DFT results

Q: What does rev-vdW-DF2 give for monoclinic Cu2ZrTe3 (space group P21/m, monoclinic)?
A: The average Zr-site bond length (10 nearest neighbors) is 2.946 Å.

Task: estimate the DFT-r2SCAN result for cubic V3Au (space group Pm-3m, cubic).
Answer: average DOS within approximately ±0.2 eV of the Fermi level 1.622 states/eV per atom and mean Fermi speed 2.686 10⁵ m/s

Q: What does DFT (LDA) give for tetragonal HfTaMo2Ge2 (space group P4mm, tetragonal)?
A: The calculated band gap is 0.0 eV.

Q: What does DFT-PBEsol give for Lu2Fe17 (space group R-3m)?
A: The formation energy is 0.0 eV/atom.